Q: What does PET-OMAD-S (machine-learned potential) give for AuAg8(100) surface (I4/mmm) (17.2 Å film)?
A: The surface energy per unit area is 1.22 J m⁻².

Q: What does PET-OMat-S (machine-learned potential) give for Ta2VFe(110) surface (P4/mmm) (8.7 Å film)?
A: The surface energy per unit area is 2.36 J m⁻².

Task: estimate the PBEsol result for F(i)^0 in MgCd2Zn3S6 (Cm) (36-atom cell).
Answer: theoretical width of the largest electronic gap close to E_F 1.789 eV and theoretical E_gap (HOMO-LUMO) 0.000 eV

Task: estimate the AM05 result for ZrTaAlC (P6_3mc).
Answer: formation energy per atom -0.66 eV atom⁻¹

Q: What does MACE-MPA-0 (machine-learned potential) give for the (100) surface of praseodymium tetraboride (PrB4) (P4/mbm) (3.6 Å film)?
A: The surface energy per unit area is 1.75 J m⁻².

Task: estimate the TM result for Ca2Au2Cu(100) surface (Immm) (4.2 Å film) (remark: doubtful).
Answer: vacuum work function 3.35 eV

Q: What does v2-sregTM give for the (100) surface of MnCo (Pmma) (7.8 Å film)?
A: The vacuum work function is 5.33 eV.

Task: estimate the BEEF-vdW result for Cd(Sb) (site 2 of 2) in CaRhSb2 (R3m) (1 in 16) (remark: doubtful: it includes the strain energy of another functional's geometry).
Answer: ΔE_sub 0.84 eV

Q: What does HSE06 give for Pb(Ag) in YbAg2Si2 (I4/mmm) (1 in 10) (remark: doubtful)?
A: The mean density of states in a window of roughly ±0.4 eV centred on E_F is 0.225 states/eV per atom.

Q: What does HISS give for Pb3Sn2SeTe4(100) surface (Imm2) (8.9 Å film)?
A: The theoretical electronic band gap is 1.05 eV.

Q: What does WC give for Se(i)^0 in Y4AsSe3 (Cmmm) (32-atom cell, from the pure elements) (remark: doubtful: it includes the strain energy of another functional's geometry)?
A: The formation enthalpy is 1.34 eV.

Task: estimate the BLYP result for Nb(Al) in C11b Cr2Al (I4/mmm) (1 in 9) (remark: doubtful: it includes the strain energy of another functional's geometry).
Answer: ΔE_sub 0.60 eV

Q: What does mTASK give for Bi(Mn) in lithium manganese orthosilicate (Li2MnSiO4) (Pmn2_1) (1 in 4) (remark: doubtful)?
A: The theoretical width of the largest electronic gap close to E_F is 2.340 eV.

Q: What does DD-r2SCANH give for Nb(As) in silver tetrathioarsenate (Ag3AsS4) (Pmn2_1) (1 in 4)?
A: The theoretical width of the largest electronic gap close to E_F is 1.998 eV and the theoretical E_gap (HOMO-LUMO) is 1.998 eV.

Task: estimate the HSE06 result for CoCu4Al5(100) surface (C2/m) (20.0 Å film) (remark: doubtful: it includes the strain energy of another functional's geometry).
Answer: surface energy per unit area 1.65 J m⁻²

Task: estimate the rVV10 result for Ta4Ir5 (I4/mmm) (remark: doubtful: it includes the strain energy of another functional's geometry).
Answer: formation energy per atom -0.53 eV atom⁻¹

Task: estimate the optB86b-vdW result for a 2D slab of ZrPtSSe3 (Pm) (3 layers).
Answer: theoretical lowest direct band-gap energy E_dir 0.318 eV

Task: estimate the r2SCAN+D3(BJ)-ATM result for Ge(Al) (site 2 of 2) in In3GaAl2As6 (Pm) (1 in 4).
Answer: theoretical width of the largest electronic gap close to E_F 0.304 eV and theoretical E_gap (HOMO-LUMO) 0.000 eV

Task: estimate the HISS result for I(S) (site 2 of 2) in a sheet of W3MoS4Te4 (1 in 12) (remark: doubtful).
Answer: electron affinity 4.10 eV

Task: estimate the PET-OMat-S (machine-learned potential) result for FeAu4 (I4/mmm).
Answer: C44 23.90 GPa, ν_VRH 0.430, longitudinal wave speed c_L in a polycrystal 3.104 km/s, transverse sound velocity v_t of the polycrystalline aggregate 1.089 km/s and Debye temperature derived from elastic moduli 143.6 K

Task: estimate the MS-PBEl result for Cd4I5Br3 (Pm) (remark: doubtful: it includes the strain energy of another functional's geometry).
Answer: mixing energy relative to CdBr2 and CdI2 in the R-3m structure 4.412 meV per atom

Q: What does AM05 give for MgZn2O3(11-20) surface (P-3m1) (9.0 Å film)?
A: The E_vac − E_VBM is 4.55 eV.

Q: What does PBEsol give for Sc2GaSn3 (I4_1/amd)?
A: The C33 is 128.6 GPa, the C44 is 45.59 GPa, the ν_VRH is 0.234, the longitudinal wave speed c_L in a polycrystal is 4.548 km/s, the transverse sound velocity v_t of the polycrystalline aggregate is 2.682 km/s and the Debye temperature derived from elastic moduli is 318.4 K.

Q: What does MS-PBEl give for UPO4Cl (Cmcm)?
A: The maximum local spin moment is 1.991 μ_B.

Task: estimate the PBEsol result for Al substituting for Cu in infinite-layer SrCuO2 (P4/mmm) (25% Al) (remark: doubtful: the average over energy may be far from the value at the Fermi level itself, and can even change the other way).
Answer: mean density of states in a window of roughly ±0.4 eV centred on E_F 0.133 states/eV per atom

Q: What does MS-PBEl give for FrInO2(110) surface (I-42d) (6.7 Å film)?
A: The theoretical electronic band gap is 1.72 eV.

Q: What does PBEsol give for Ti(Mo)^0 in Ti3Mo2Al (P4/mmm) (24-atom cell)?
A: The mean density of states in a window of roughly ±0.4 eV centred on E_F is 1.001 states/eV per atom.

Task: estimate the r2SCAN+D3(BJ) result for As substituting for Se (site 3 of 6) in NbWMoSe6 (Cm) (1 in 18).
Answer: a-axis length 12.83 Å, b 3.359 Å, c-axis length 10.01 Å, average bond length at the dopant site (3 nearest neighbors) 2.547 Å and change in average atomic volume -0.479 %

Task: estimate the r2SCAN result for CsRbCd2P2 (P-3m1).
Answer: volume 31.4 Å³/atom

Task: estimate the r2SCAN result for the (110) surface of ZrRuNiIn (F-43m) (4.5 Å film).
Answer: mean density of states in a window of roughly ±0.2 eV centred on E_F 0.561 states/eV per atom

Q: What does r2SCAN give for Sc3Zr2Co2 (C2/m)?
A: The a-axis length is 11.04 Å, the b is 3.260 Å, the c-axis length is 8.307 Å, the calculated density is 5.294 g/cm3, the ⟨d_NN⟩ is 2.544 Å and the angle β between the conventional lattice vectors a and c is 114.0 deg.

Task: estimate the HSE06 result for Fe(Si) in monoclinic Cu2SiS3 (Cc) (1 in 6) (remark: doubtful: it includes the strain energy of another functional's geometry).
Answer: ΔE_sub 0.97 eV